DFT results

## monoclinic Ba4Sn2Bi5 (space group P2/m, monoclinic)
r2SCAN results
average bond length from Sn to its 3 closest atoms: 3.005 Å

## Sn3Ge5Se8 (space group Cm)
r2SCAN+rVV10 results
average bond length from Sn to its 3 closest atoms: 2.772 Å
average bond length from Ge to its 3 closest atoms: 2.568 Å